Within harmonic transition-state theory on RPBE//rev-vdW-DF2, cleavage of hydrogen from surface-bound CH2CCHCHCHCHCHCH, with CHCHCHCHCHCHCCH and H both staying adsorbed, on θ-CuAl2(001) terminated by aluminum is found to have a decadic logarithm of the forward rate coefficient in s⁻¹ at 200 °C of -5.3, a decadic logarithm of the forward rate coefficient in s⁻¹ at 300 °C of -2.1, a decadic logarithm of the forward rate coefficient in s⁻¹ at 400 °C of 0.2 and a log10 of the site-normalized backward rate constant in s⁻¹ at unit coverages, 300 °C of 0.5.